Calculated properties

Task: estimate the r2SCAN meta-GGA result for the (100) surface of B20 RhSi (space group P213) (remark: on (100), C next to Rh, H to Rh and Si).
Answer: DFT-r2SCAN energy of side-by-side CH4 dissociation products 0.76 eV